Formula & System & Theory & Remark & Result \\
\hline
polar o-phase (Pca21) HfO$_{2}$ (101) film with 8 layers of metal ions and vacuum on both sides & polarization along c, per 36 Å² cell: 3 H$_{2}$O on each side, 1 H⁺ removed from the positive side and added to the negative side & r2SCAN+rVV10 & not checked against measurements & average M–O_3c bond length on the negative polar face 2.11 Å; mean net atomic charge from Bader analysis for oxygen bonded to 3 cations on the face at the negative end of the polarisation -1.31 e; mean bond length ⟨d⟩ between OH and its 1 cation neighbour on the face with negative bound charge 2.05 Å; avg. Bader partial charge of OH (bound to 1 cation, negative polar surface) -0.69 e; mean bond distance to the cations for 2-coordinate OH on the negatively polarised face 2.20 Å; mean Bader charge on OH bonded to 2 cations at the negative polar face -0.70 e \\
a free-standing (011) film of 8 cation layers cut from polar orthorhombic (Pca21) ZrO2 & polar axis c, at -3% biaxial strain, bare, faces named by its polarization as cut & r2SCAN+rVV10 & not checked against measurements; the film left that phase as it relaxed, and what it became depends on the search & average M–O_3c bond length on the negative polar face 2.13 Å; mean net atomic charge from Bader analysis for oxygen bonded to 3 cations on the face at the negative end of the polarisation -1.31 e \\
polar o-phase (Pca21) Hf$_{0.5}$Zr$_{0.5}$O$_{2}$ (111) film with 5 layers of metal ions and vacuum on both sides & P ∥ c, alternating Hf/Zr planes, 4 H$_{2}$O(ads) per face and 1 H⁺ moved (P+ face → P− face) per 45 Å² & r2SCAN+rVV10 & not checked against measurements & mean cation–O bond length for 3-coordinate O on the positively polarized surface 2.13 Å; mean Bader charge q$_{B}$ of μ_3-O at the surface on the positive side of the polarization -1.31 e; mean cation–O bond length for 4-coordinate O on the positively polarized surface 2.19 Å; mean Bader charge q$_{B}$ of μ_4-O at the surface on the positive side of the polarization -1.34 e; mean bond length ⟨d⟩ between OH and its 1 cation neighbour on the face with positive bound charge 2.16 Å; average QTAIM charge of OH with 1 cation neighbor at the surface with positive polarization charge -0.71 e \\